DFT results

## dissociative electron attachment to gas-phase ReO(OH) yielding O⁻ and Re(OH)
ωB97M-V//ωB97X-D3(BJ) results
remark: not checked against measurements
thermodynamic threshold (T = 0 K): 5.07 eV

## gas-phase dissociative ionization e⁻ + InMe2(NEt2) → InMe(NEt2)⁺ + CH3 + 2 e⁻
ωB97M-V//ωB97X-D3(BJ) results
remark: not checked against measurements
thermodynamic threshold (T = 0 K): 8.42 eV

## gas-phase dissociative ionization e⁻ + ZnCl(OPh) → ZnCl + OPh⁺ + 2 e⁻
B2GP-PLYP-D3(BJ)//ωB97X-D3(BJ) results
remark: not checked against measurements
thermodynamic threshold (T = 0 K): 11.48 eV

## gas-phase dissociative electron attachment e⁻ + SiMe(SH) → Si(SH) + CH3⁻
r2SCAN-D4//ωB97X-D3(BJ) results
remark: not checked against measurements
thermodynamic threshold (T = 0 K): 2.95 eV

## gas-phase dissociative electron attachment e⁻ + GaMe2(NMe2) → GaMe2⁻ + NMe2
B2GP-PLYP-D3(BJ)//ωB97X-D3(BJ) results
remark: not checked against measurements
thermodynamic threshold (T = 0 K): 2.55 eV

## Cl-loss channel forming WCl4(SH)⁻ in DEA to gaseous WCl5(SH)
ωB97M-V//ωB97X-D3(BJ) results
remark: not checked against measurements; far from the other functionals
thermodynamic threshold (T = 0 K): -1.82 eV

## reaction C2HCl3(g) + e⁻ → CHClCCl⁺(g) + Cl⁻(g) + e⁻, parent molecule: trichloroethylene
r2SCAN-D4//ωB97X-D3(BJ) results
remark: not checked against measurements
thermodynamic threshold (T = 0 K): 8.83 eV

## gas-phase ion-pair formation e⁻ + PMe3 → PMe2⁺ + CH3⁻ + e⁻
CCSD(T)//ωB97X-D3(BJ) results
remark: not checked against measurements
thermodynamic threshold (T = 0 K): 11.00 eV

## gas-phase dissociative ionization e⁻ + NiCl2(cod) → NiCl(cod) + Cl⁺ + 2 e⁻, cod: 1,5-cyclooctadiene
r2SCAN-D4//ωB97X-D3(BJ) results
remark: not checked against measurements; the double hybrid and the other functionals disagree
thermodynamic threshold (T = 0 K): 15.69 eV

## the gas-phase dissociative electron attachment e⁻ + WF3(NH2) → WF3 + NH2⁻
r2SCAN-D4//ωB97X-D3(BJ) results
remark: not checked against measurements; a ground state's spin is unsure
thermodynamic threshold (T = 0 K): 3.17 eV

## the gas-phase dissociative electron attachment e⁻ + HNsBu2 → CH3CH2CHNHCH(CH3)CH2CH3⁻ + CH3, parent molecule: di-sec-butylamine
r2SCAN-D4//ωB97X-D3(BJ) results
remark: not checked against measurements
thermodynamic threshold (T = 0 K): 3.39 eV

## gas-phase dissociative ionization e⁻ + CH2NHMe → NHMe⁺ (rearranged) + CH2 + 2 e⁻, parent molecule: methylaminomethyl radical
B2GP-PLYP-D3(BJ)//ωB97X-D3(BJ) results
remark: not checked against measurements
thermodynamic threshold (T = 0 K): 10.15 eV

## gas-phase dissociative ionization e⁻ + SnCp → Sn + Cp⁺ + 2 e⁻
B2GP-PLYP-D3(BJ)//ωB97X-D3(BJ) results
remark: not checked against measurements; an atom's spin-orbit lowering may be too small
thermodynamic threshold (T = 0 K): 10.71 eV

## process e⁻ + Te(NH2) → Te⁻ + NH2 (DEA, gas phase)
r2SCAN-D4//ωB97X-D3(BJ) results
remark: not checked against measurements
thermodynamic threshold (T = 0 K): 0.24 eV

## gas-phase dissociative electron attachment e⁻ + SbMe → Sb⁻ + CH3
r2SCAN-D4//ωB97X-D3(BJ) results
remark: not checked against measurements
thermodynamic threshold (T = 0 K): 0.91 eV

## gas-phase DI channel e⁻ + OsO3F → 2e⁻ + OsO2F⁺ + O
B2GP-PLYP-D3(BJ)//ωB97X-D3(BJ) results
remark: not checked against measurements
thermodynamic threshold (T = 0 K): 13.84 eV

## the gas-phase dissociative electron attachment e⁻ + MgCl(NMe2) → Mg(NMe2) + Cl⁻
ωB97M-V//ωB97X-D3(BJ) results
remark: not checked against measurements
thermodynamic threshold (T = 0 K): 1.32 eV

## dissociative electron ionisation of isolated Co(CO)(NO)(PH3) (products: Co(NO)(PH3), CO⁺, 2 e⁻)
PBE0-D3(BJ)//ωB97X-D3(BJ) results
remark: not checked against measurements
thermodynamic threshold (T = 0 K): 15.62 eV

## gas-phase DI channel e⁻ + SiH2ClI → 2e⁻ + SiHClI⁺ + H
r2SCAN-D4//ωB97X-D3(BJ) results
remark: not checked against measurements
thermodynamic threshold (T = 0 K): 11.25 eV

## reaction Ru(CO)3(thf)(g) + e⁻ → Ru(CO)3⁻(g) + THF(g), thf: tetrahydrofuran
B2GP-PLYP-D3(BJ)//ωB97X-D3(BJ) results
remark: not checked against measurements
thermodynamic threshold (T = 0 K): -0.54 eV

## gas-phase dissociative electron attachment e⁻ + AlMe3(PMe3) → AlMe2(PMe3) + CH3⁻
B2GP-PLYP-D3(BJ)//ωB97X-D3(BJ) results
remark: not checked against measurements
thermodynamic threshold (T = 0 K): 3.56 eV

## reaction CCl2I2(g) + e⁻ → CClI2⁺(g) + Cl⁻(g) + e⁻
PBE0-D3(BJ)//ωB97X-D3(BJ) results
remark: not checked against measurements
thermodynamic threshold (T = 0 K): 6.86 eV

## gas-phase dissociative ionization e⁻ + MoCp2(OMe)2 → MoCp(OMe)2⁺ + Cp + 2 e⁻
PBE0-D3(BJ)//ωB97X-D3(BJ) results
remark: not checked against measurements
thermodynamic threshold (T = 0 K): 7.99 eV

## electron-induced heterolysis InCl(OH)2 → InCl(OH)⁺ + OH⁻ in the gas phase
r2SCAN-D4//ωB97X-D3(BJ) results
remark: not checked against measurements
thermodynamic threshold (T = 0 K): 9.76 eV